Simulation summary

formula & case & theory & remark & E_abs for electron photoemission to the conduction band from q = -2 (vertical) [eV] & vertical PL energy, valence band hole captured by the defect at q = -2 [eV] \\
\hline
corundum (Al₂O₃) & vacant oxygen site adjacent to germanium replacing aluminum (VO–GeAl), net spin 0 μB at charge -1 and 1 μB at charge -2 & r2SCAN & a lower electronic state was found; such energies were too low in their lab check & 2.93 & 4.22 \\